Simulation summary

When [CuF2(H2O)4]⁺ in aqueous solution (S = 1 state in an octahedral environment) is calculated with B3LYP-D4/C-PCM with 12 explicit outer waters (remark: a species often fell apart among outer waters), the average Cu–F bond length is 1.921 Å, the mean Cu–O(water) bond distance is 2.006 Å, the number of solute–outer water hydrogen bonds with the solute as donor is 8 and the number of solute–outer water hydrogen bonds with the solute as acceptor is 4.